Relaxed structures from a DFT study of Ag substituting for Cu at the Σ5 (310)[001] symmetric tilt grain boundary in θ-CuAl2

They can include metastable forms and reference structures, such as a clean host or a free molecule. Learned potentials proposed many of the starting structures, and made any amorphous part.

A bicrystal and its third vector (AgAl112Cu55), relaxed in r2SCAN:
168
Lattice="9.5995 0 0.0001 -2.3999 9.4891 0.0002 0.0001 0.0005 26.7486" pbc="T T T"
Cu 1.183 1.059 0.001
Cu 3.589 1.057 0.001
Cu 5.984 1.058 0.001
Cu 8.389 1.056 0.001
Al -0.014 3.392 0.001
Al 4.786 3.392 0.001
Al 2.385 5.224 0.001
Al 7.186 5.225 0.001
Al -0.014 6.387 0.001
Al 4.786 6.386 0.001
Al 2.383 8.305 0.001
Al 7.184 8.305 0.001
Al -0.014 8.803 1.518
Al 4.786 8.802 1.518
Al 2.389 2.55 1.648
Al 7.188 2.549 1.649
Cu -1.187 4.743 1.987
Cu 1.16 4.741 1.99
Cu 3.613 4.743 1.987
Cu 5.96 4.74 1.989
Al -0.015 0.725 2.249
Al 4.785 0.725 2.248
Al 2.385 6.945 2.268
Al 7.185 6.945 2.269
Al -0.016 3.112 3.515
Al 4.784 3.113 3.516
Al -0.013 6.295 3.624
Al 4.787 6.296 3.622
Cu -1.21 8.555 3.791
Cu 1.182 8.556 3.793
Cu 3.59 8.554 3.791
Cu 5.982 8.556 3.792
Al 2.387 1.297 4.082
Al 7.187 1.296 4.083
Al 2.386 4.498 4.218
Al 7.186 4.498 4.218
Al 2.384 6.932 5.387
Al 7.186 6.932 5.386
Al -0.014 0.59 5.467
Al 4.786 0.589 5.469
Cu 1.188 2.828 5.731
Cu 3.584 2.826 5.733
Cu 5.987 2.828 5.733
Cu 8.384 2.826 5.733
Al -0.015 5.072 6.007
Al 4.784 5.071 6.004
Al -0.013 8.288 6.057
Al 4.787 8.287 6.056
Al 2.388 1.189 7.291
Al 7.186 1.189 7.291
Al 2.384 4.407 7.346
Al 7.183 4.408 7.347
Cu 5.983 6.649 7.617
Cu -1.214 6.653 7.624
Cu 1.182 6.65 7.623
Cu 3.585 6.651 7.619
Al 2.386 8.89 7.877
Al 7.191 8.891 7.878
Al 4.788 2.548 7.965
Al -0.012 2.554 7.962
Al -0.026 4.98 9.143
Al 4.776 4.981 9.138
Al 4.79 8.193 9.25
Al -0.01 8.188 9.267
Cu 1.198 0.94 9.548
Cu 3.587 0.926 9.56
Cu 5.988 0.921 9.553
Cu 8.383 0.928 9.553
Al 2.381 3.185 9.729
Al 7.176 3.184 9.732
Al 2.373 6.354 9.839
Al 7.177 6.369 9.845
Al -0.024 2.531 11.075
Al 4.783 2.524 11.11
Al 2.384 8.755 11.107
Al 7.243 8.78 11.059
Cu 1.193 4.733 11.38
Cu 3.537 4.7 11.376
Cu 5.999 4.735 11.361
Cu 8.351 4.732 11.38
Al 4.672 6.897 11.632
Al -0.024 6.928 11.705
Al 2.406 0.687 11.835
Al 7.157 0.74 11.818
Al 0.056 1.228 13.376
Al 4.783 1.167 13.376
Al 2.43 3.096 13.374
Al 7.136 3.086 13.375
Al -0.02 4.185 13.376
Al 4.785 4.364 13.376
Al 7.24 5.994 13.375
Al 2.352 6.064 13.375
Cu -1.155 8.442 13.376
Cu 1.183 8.406 13.376
Cu 3.518 8.409 13.375
Ag 5.982 8.36 13.375
Al 2.406 0.688 14.916
Al 7.157 0.741 14.933
Al -0.024 6.928 15.046
Al 4.672 6.898 15.119
Cu 1.193 4.734 15.371
Cu 3.537 4.7 15.375
Cu 5.999 4.736 15.39
Cu 8.351 4.732 15.371
Al 4.783 2.524 15.641
Al 2.384 8.755 15.644
Al -0.024 2.531 15.676
Al 7.243 8.78 15.692
Al 2.373 6.354 16.912
Al 7.177 6.369 16.906
Al 2.381 3.186 17.022
Al 7.176 3.185 17.019
Cu 1.199 0.94 17.203
Cu 3.587 0.927 17.191
Cu 5.988 0.922 17.198
Cu 8.383 0.929 17.198
Al -0.009 8.188 17.484
Al 4.79 8.193 17.501
Al -0.026 4.981 17.608
Al 4.776 4.981 17.613
Al 4.788 2.548 18.785
Al -0.012 2.554 18.789
Al 2.386 8.89 18.875
Al 7.191 8.892 18.873
Cu 5.983 6.65 19.134
Cu -1.214 6.653 19.127
Cu 1.182 6.651 19.128
Cu 3.585 6.652 19.132
Al 2.384 4.408 19.405
Al 7.184 4.408 19.404
Al 2.388 1.189 19.46
Al 7.186 1.19 19.46
Al -0.015 5.073 20.744
Al 4.784 5.072 20.747
Al -0.013 8.288 20.694
Al 4.787 8.288 20.695
Cu 1.188 2.829 21.02
Cu 3.585 2.826 21.018
Cu 5.987 2.828 21.019
Cu 8.384 2.827 21.018
Al -0.014 0.59 21.284
Al 4.786 0.59 21.282
Al 2.384 6.933 21.364
Al 7.186 6.932 21.365
Al 2.386 4.498 22.533
Al 7.186 4.498 22.533
Al 2.387 1.298 22.669
Al 7.187 1.297 22.668
Cu -1.209 8.555 22.96
Cu 1.182 8.557 22.958
Cu 3.59 8.555 22.96
Cu 5.982 8.556 22.959
Al -0.013 6.296 23.127
Al 4.787 6.296 23.129
Al -0.016 3.113 23.235
Al 4.785 3.113 23.235
Al -0.015 0.726 24.502
Al 4.785 0.726 24.503
Al 2.385 6.946 24.483
Al 7.185 6.946 24.483
Cu -1.187 4.743 24.764
Cu 1.16 4.742 24.761
Cu 3.613 4.743 24.764
Cu 5.96 4.741 24.762
Al 2.389 2.551 25.103
Al 7.188 2.55 25.102
Al -0.013 8.804 25.233
Al 4.786 8.803 25.233

A bicrystal and its third vector (AgAl56Cu27), relaxed in r2SCAN:
84
Lattice="4.7997 0 0 2.3999 9.4891 -0.0002 0 -0.0007 26.7799" pbc="T T T"
Cu 1.193 1.044 0.002
Cu 3.597 1.043 0.002
Al 4.795 3.382 0.001
Al 2.396 5.214 0.002
Al 4.798 6.375 0.002
Al 2.394 8.291 0.002
Al 4.797 8.78 1.515
Al 2.396 2.54 1.646
Cu 3.623 4.732 1.988
Cu 5.97 4.733 1.989
Al 4.795 0.714 2.247
Al 2.396 6.939 2.266
Al 4.798 3.102 3.511
Al 4.797 6.292 3.619
Cu 3.602 8.549 3.789
Cu 5.995 8.547 3.792
Al 2.401 1.29 4.081
Al 2.398 4.499 4.214
Al 2.4 6.929 5.386
Al 4.8 0.59 5.461
Cu 1.203 2.83 5.728
Cu 3.598 2.828 5.729
Al 4.797 5.074 6.008
Al 4.799 8.29 6.053
Al 2.405 1.193 7.285
Al 2.398 4.415 7.342
Cu 3.598 6.658 7.624
Cu 5.995 6.657 7.619
Al 2.406 8.901 7.87
Al 4.802 2.569 7.959
Al 4.78 4.988 9.147
Al 4.81 8.213 9.247
Cu 3.605 0.944 9.548
Cu 1.212 0.955 9.536
Al 2.39 3.201 9.731
Al 2.376 6.373 9.846
Al 4.79 2.539 11.088
Al 2.456 8.8 11.059
Cu 3.547 4.716 11.387
Cu 5.998 4.747 11.371
Al 4.682 6.912 11.634
Al 2.395 0.777 11.813
Al 4.856 1.252 13.392
Al 2.404 3.1 13.392
Al 4.799 4.282 13.392
Al 2.423 5.985 13.392
Ag 5.998 8.356 13.392
Cu 3.6 8.473 13.392
Al 2.395 0.776 14.971
Al 4.682 6.912 15.149
Cu 3.547 4.716 15.397
Cu 5.998 4.747 15.412
Al 4.79 2.539 15.695
Al 2.456 8.8 15.725
Al 2.377 6.373 16.937
Al 2.39 3.201 17.053
Cu 3.605 0.944 17.236
Cu 1.212 0.955 17.248
Al 4.811 8.213 17.536
Al 4.78 4.987 17.636
Al 4.803 2.569 18.825
Al 2.406 8.901 18.913
Cu 3.598 6.658 19.16
Cu 5.995 6.657 19.164
Al 2.398 4.415 19.442
Al 2.405 1.192 19.499
Al 4.799 8.29 20.731
Al 4.798 5.073 20.776
Cu 1.203 2.83 21.055
Cu 3.599 2.827 21.054
Al 4.801 0.59 21.323
Al 2.401 6.929 21.397
Al 2.398 4.499 22.569
Al 2.401 1.289 22.703
Cu 3.603 8.549 22.995
Cu 5.995 8.547 22.992
Al 4.797 6.291 23.164
Al 4.799 3.102 23.272
Al 4.795 0.713 24.537
Al 2.396 6.938 24.518
Cu 3.623 4.732 24.795
Cu 5.97 4.733 24.795
Al 2.396 2.539 25.138
Al 4.797 8.779 25.269
